Computed values

Task: estimate the PET-MAD, on structures that it relaxed and DFT didn't result for the (110) PtTi<sub>5</sub>O<sub>12</sub> surface in P2/c, monoclinic (remark: on (110), with the saddle 1.72 eV below the gas).
Answer: MLIP activation barrier E<sub>a</sub> for H<sub>2</sub>O dissociation from the gas phase at MLIP-optimized geometries 0.00 eV

Task: estimate the PET-MAD, on structures that it relaxed and DFT didn't result for the (010) CoTeSe surface in Pca2<sub>1</sub>, orthorhombic (remark: on (010), O next to Co, H to Se).
Answer: MLIP activation barrier E<sub>a</sub> for H<sub>2</sub>O dissociation from the gas phase at MLIP-optimized geometries 1.47 eV, ΔE‡(H<sub>2</sub>O* dissociation, MLIP//MLIP) 1.69 eV, transition-state energy for H<sub>2</sub>O dissociation (MLIP energies and geometries) 1.47 eV and machine-learned force field (MLFF) energy of side-by-side H<sub>2</sub>O dissociation products at MLFF-optimized geometries 1.40 eV